First-principles data

RPBE gives the (001) surface of AsSc3Te3 (space group P2_1/m) an adsorption energy of whole H2O in RPBE of -0.52 eV.
RPBE gives the (010) surface of N5ScTi4 (space group Immm) an adsorption energy of whole H2O in RPBE of -0.32 eV.
RPBE predicts that the (111) surface of Nb3Ni (space group Pm-3n) has an adsorption energy of whole H2O in RPBE of -0.68 eV.
RPBE predicts that the (101) surface of LiZn12 (space group I4/mmm) has an adsorption energy of whole H2O in RPBE of -0.54 eV.
RPBE predicts that the (11-21) surface of PTi2 (space group P-62m) has an adsorption energy of whole H2O in RPBE of -0.86 eV.
RPBE gives the (110) surface of NbOsTa2 (space group Fm-3m) an adsorption energy of whole H2O in RPBE of -0.51 eV.
RPBE gives the (100) surface of AsNb2Ni (space group P2_1/m) an adsorption energy of whole H2O in RPBE of -0.37 eV.
RPBE gives the (011) surface of orthorhombic iridium monosilicide an adsorption energy of whole H2O in RPBE of -0.34 eV.
RPBE predicts that the (121) surface of Nb2CuSi2 (space group Immm) has an adsorption energy of whole H2O in RPBE of -0.61 eV.
RPBE predicts that the (010) surface of As2Sc7Te2 (space group Imm2) has an adsorption energy of whole H2O in RPBE of -0.85 eV.
RPBE gives the (111) surface of MgHfIn2 (space group P4/mmm) an adsorption energy of whole H2O in RPBE of -0.45 eV.
RPBE predicts that the (11-2) surface of Mo2O12Y5 (space group C2/m) has an adsorption energy of whole H2O in RPBE of -0.77 eV.
RPBE predicts that the (211) surface of Cu4Si2Zr (space group P4_2/mnm) has an adsorption energy of whole H2O in RPBE of -0.66 eV.
RPBE predicts that the (10-11) surface of AlB2-type tantalum diboride (space group P6/mmm) has an adsorption energy of whole H2O in RPBE of -0.42 eV.
RPBE predicts that the (110) surface of Ge2Ni7Zn6 (space group Fd-3m) has an adsorption energy of whole H2O in RPBE of -0.17 eV.
RPBE predicts that the (010) surface of C4Hf8N3 (space group C2/m) has an adsorption energy of whole H2O in RPBE of -0.39 eV.
RPBE predicts that the (11-21) surface of Co6Si2B (space group P-62m) has an adsorption energy of whole H2O in RPBE of -0.36 eV.
RPBE predicts that the (10-14) surface of CNTi2 (space group R-3m) has an adsorption energy of whole H2O in RPBE of -0.29 eV.
RPBE predicts that the (111) surface of beta-ZrSi (space group Cmcm) has an adsorption energy of whole H2O in RPBE of -0.56 eV.
RPBE predicts that the (130) surface of B3NiW3 (space group Cmcm) has an adsorption energy of whole H2O in RPBE of -0.47 eV.
RPBE predicts that the (111) surface of CeSn3 (space group Pm-3m) has an adsorption energy of whole H2O in RPBE of -0.47 eV.
RPBE predicts that the (010) surface of La2Ir3Al5 (space group Ibam) has an adsorption energy of whole H2O in RPBE of -0.48 eV.
RPBE gives the (10-14) surface of HfN2Zr (space group R-3m) an adsorption energy of whole H2O in RPBE of -0.36 eV.
RPBE predicts that the (0001) surface of Cu8Mg3Zr (space group P3m1) has an adsorption energy of whole H2O in RPBE of -0.41 eV.